Simulation summary

At the Eliashberg theory (on r2SCAN's linear response, with PBEsol's spin-orbit correction) level, HfNb2Cu (space group C2/m) (spin-orbit: if heavy) shows a r2SCAN superconducting transition temperature from isotropic Eliashberg theory including any spin-orbit correction of 12.5 K, an anisotropic Eliashberg T_c (r2SCAN, with any spin-orbit correction) of 13.1 K, an EPC constant λ of 1.17, a logarithmic average phonon frequency ω_log in r2SCAN, including any spin-orbit correction of 13.7 meV, a r2SCAN electronic specific heat coefficient γ, including any spin-orbit correction of 21.00 mJ/(mol K²) and a clean-limit London penetration depth (r2SCAN, with any spin-orbit correction) of 60 nm.

At the Eliashberg theory (on r2SCAN's linear response, with PBEsol's spin-orbit correction) level, TiPt5Cd2 (space group P4/mmm) (spin-orbit: if heavy) shows a r2SCAN superconducting transition temperature from isotropic Eliashberg theory including any spin-orbit correction of 0.0 K, an anisotropic Eliashberg T_c (r2SCAN, with any spin-orbit correction) of 0.0 K, a r2SCAN e-ph coupling parameter λ (incl. SOC correction, if any) of 0.20, a logarithmic average phonon frequency ω_log in r2SCAN, including any spin-orbit correction of 10.8 meV, a r2SCAN electronic specific heat coefficient γ, including any spin-orbit correction of 5.99 mJ/(mol K²) and a λ⟨ω²⟩ of 37 meV².

At the Eliashberg theory (on r2SCAN's linear response, with PBEsol's spin-orbit correction) level, CoIrSi4 (space group I41/amd) (spin-orbit: if heavy) shows a r2SCAN superconducting transition temperature from isotropic Eliashberg theory including any spin-orbit correction of 3.7 K, an anisotropic Eliashberg T_c (r2SCAN, with any spin-orbit correction) of 4.0 K, a r2SCAN e-ph coupling parameter λ (incl. SOC correction, if any) of 0.66, a logarithmic average phonon frequency ω_log in r2SCAN, including any spin-orbit correction of 16.7 meV, a r2SCAN electronic specific heat coefficient γ, including any spin-orbit correction of 7.61 mJ/(mol K²) and a clean-limit London penetration depth (r2SCAN, with any spin-orbit correction) of 55 nm.

At the isotropic Eliashberg theory in r2SCAN level, Ti4CP3 (space group P-3m1) (spin-orbit: if heavy) shows a r2SCAN superconducting transition temperature from isotropic Eliashberg theory including any spin-orbit correction of 0.0 K.

At the isotropic Eliashberg theory in r2SCAN level, Sr2La (space group P4/nmm) (spin-orbit: if heavy) shows a r2SCAN superconducting transition temperature from isotropic Eliashberg theory including any spin-orbit correction of 0.5 K.

At the isotropic Eliashberg theory in r2SCAN level, Nb2MoSe (space group P4/nmm) (spin-orbit: if heavy) shows a r2SCAN superconducting transition temperature from isotropic Eliashberg theory including any spin-orbit correction of 8.2 K.

At the isotropic Eliashberg theory in r2SCAN level, LiC5 (space group C2/m) (spin-orbit: if heavy) shows a r2SCAN superconducting transition temperature from isotropic Eliashberg theory including any spin-orbit correction of 1.7 K.

According to Eliashberg theory (on r2SCAN's linear response, with PBEsol's spin-orbit correction), RuOs (space group Pmma) (spin-orbit: if heavy) has a r2SCAN superconducting transition temperature from isotropic Eliashberg theory including any spin-orbit correction of 0.4 K, an anisotropic Eliashberg T_c (r2SCAN, with any spin-orbit correction) of 0.5 K, an EPC constant λ of 0.40, an ω_log of 22.0 meV, a r2SCAN electronic specific heat coefficient γ, including any spin-orbit correction of 3.94 mJ/(mol K²) and a clean-limit London penetration depth (r2SCAN, with any spin-orbit correction) of 32 nm.

According to isotropic Eliashberg theory in r2SCAN, CoNi4Zn2Si8 (space group C2/m) (spin-orbit: if heavy) has a r2SCAN superconducting transition temperature from isotropic Eliashberg theory including any spin-orbit correction of 0.5 K.

According to isotropic Eliashberg theory in r2SCAN, Mn5Si3-type Ti5Si3 (spin-orbit: if heavy) has a r2SCAN superconducting transition temperature from isotropic Eliashberg theory including any spin-orbit correction of 0.0 K.

At the Eliashberg theory (on r2SCAN's linear response, with PBEsol's spin-orbit correction) level, Ti4NbTe4 (space group I4/m) (spin-orbit: if heavy) shows a r2SCAN superconducting transition temperature from isotropic Eliashberg theory including any spin-orbit correction of 0.4 K, an anisotropic Eliashberg T_c (r2SCAN, with any spin-orbit correction) of 0.5 K, a r2SCAN e-ph coupling parameter λ (incl. SOC correction, if any) of 0.43, a logarithmic average phonon frequency ω_log in r2SCAN, including any spin-orbit correction of 15.6 meV, a r2SCAN electronic specific heat coefficient γ, including any spin-orbit correction of 20.89 mJ/(mol K²) and a clean-limit London penetration depth (r2SCAN, with any spin-orbit correction) of 113 nm.

At the isotropic Eliashberg theory in r2SCAN level, TiNb4O5 (space group P4/mmm) (spin-orbit: if heavy) shows a r2SCAN superconducting transition temperature from isotropic Eliashberg theory including any spin-orbit correction of 2.3 K.